Calculated properties

Within r2SCAN, a thin film exposing the (001) face of Au3In (thickness t ≈ 10 Å) (remark: doubtful) is found to have a work function of 4.86 eV. Within r2SCAN, Pt_Ni in tetragonal Al5NiTi (#123) (sublattice concentration 1/4) is found to have a density of states within about 0.4 eV of the Fermi level of 0.436 states/eV per atom. Within rVV10, monoclinic S3Sc4SeTe2 (#8) is found to have a volume of 24.7 Å³/atom. Within LDA, ZrTaCo4 (F-43m) (remark: doubtful: the smearing may have much effect on the result) is found to have a largest spin moment on one atom of 0.000 μB. Within PBEsol, Ti3Rh2NiGaAl2 (Amm2) is found to have a bulk modulus of 170 GPa. Within HSE06, a neutral Cu interstitial in Y5AgCu2 (I4/mcm) (32-atom cell, from the pure elements) (remark: doubtful: it includes the strain energy of another functional's geometry) is found to have a formation energy of 0.36 eV. Within HSE12s+SOC, the (110) surface of TiTaW2 (F-43m) (6.7 Å film) is found to have a density of states within about 0.2 eV of the Fermi level of 1.036 states/eV per atom. Within PBEsol, a neutral Mg vacancy (14-fold site) in Mg3Sc4Al (P4/mmm) (32-atom cell) is found to have a density of states within about 0.4 eV of the Fermi level of 1.024 states/eV per atom. orthorhombic Al3In2P2Sb3 (#44) was studied in PET-OMat-S (machine-learned potential), where its shear modulus (Hill average) equals 28.60 GPa, its Young's modulus (Hill average) equals 72.64 GPa, its highest zone-centre vibration of the computed cell equals 407.2 cm⁻¹, its energy of mixing from In5P2Sb3 and Al5P2Sb3 in the Imm2 structure equals -1.920 meV/atom, its Poisson's ratio (Hill average) equals 0.270 and its Vickers hardness (empirical estimate) equals 4.318 GPa. Within evGW@r2SCAN, monoclinic InSbSe (#8) is found to have a calculated widest gap near the Fermi level of 1.869 eV and a calculated gap between filled and empty levels of 1.869 eV. The (10-10) surface of BaRhPt2Ga4 (R-3m) (3.7 Å film) was studied in PBEsol, where its work function equals 3.83 eV. Ta_Hf in tetragonal Hf4InSn (#124) (sublattice concentration 1/16) was studied in SOGGA11, where its density of states within about 0.4 eV of the Fermi level equals 0.649 states/eV per atom. Ti_i[0] in monoclinic Te8Ti5 (#12) (calculated in a cell of 26 atoms) was studied in optB88-vdW, where its density of states within about 0.4 eV of the Fermi level equals 0.975 states/eV per atom. Within r2SCAN+rVV10, the orthorhombic potassium cyanide(001) surface (#59) (21.1 Å thick film) (remark: doubtful: it includes the strain energy of another functional's geometry) is found to have a surface energy of 0.37 J/m2. the orthorhombic BaMg2S3(010) surface (#71) (12.9 Å thick film) was studied in HSE06, where its calculated band gap equals 2.79 eV. Within PBEsol, V_La[0] in tetragonal LaN2 (#139) (calculated in a cell of 24 atoms) is found to have a density of states within about 0.4 eV of the Fermi level of 0.595 states/eV per atom. tetragonal NiRu4Y5 (#123) was studied in SevenNet-l3i5 (machine-learned potential), where its volume equals 19.9 Å³/atom. H_i[0] in cubic VF3 (vanadium(III) fluoride) (#221) (calculated in a cell of 32 atoms) was studied in r2SCAN (remark: doubtful), where its density of states within about 0.4 eV of the Fermi level equals 0.589 states/eV per atom, its spin polarisation near the Fermi level equals 100 % and its net spin moment of the cell equals 15 μB. Within HISS, Al_i[0] in orthorhombic AlPtSc (#62) (calculated in a cell of 24 atoms) is found to have a density of states within about 0.4 eV of the Fermi level of 0.363 states/eV per atom. monoclinic BaCaO6Zn4 (#12) was studied in MACE-MPA-0 (machine-learned potential), where its bulk modulus equals 117 GPa. Within HSE06, a neutral Hf vacancy (site 1 of 3) in YHf5N6 (C2/m) (36-atom cell, from the pure elements) (remark: doubtful: it includes the strain energy of another functional's geometry) is found to have a formation energy of 1.78 eV. trigonal AlAs2Ga3N2 (#156) was studied in PBEsol, where its lattice constant a equals 3.544 Å and its lattice constant c equals 12.02 Å. Within HSE06, the L21 AlTiZr2(110) surface (7.2 Å thick film) (remark: doubtful: it includes the strain energy of another functional's geometry) is found to have a surface energy of 1.82 J/m2. Within HSE06, monoclinic Fe2Si4Zr3 (#12) is found to have a calculated band gap of 0.00 eV.